r2SCAN on HSE06 geometries gives the (Zn$_{\mathrm{Si}}$–Ni$_{\mathrm{i}}$) defect complex in diamond cubic Si (charge state 0, S = 1, approximately C_3v symmetry) (remark: the ground state is unsure) a net spin on all the Ni atoms of 0.65 electrons, a net spin on all the Si atoms of 1.18 electrons and a net spin on all the Zn atoms of 0.17 electrons.
PBEsol on HSE06 geometries gives a Ni$_{\mathrm{Y}}$ center in C-type Y$_2$O$_3$ (q = -1, S = 1, 6-coordinate Y site, mean Y–O distance 2.28 Å, near-S$_6$ symmetry) a net spin on all the Ni atoms of 1.58 electrons, a net spin on all the O atoms of 0.40 electrons and a net spin on all the Y atoms of 0.03 electrons.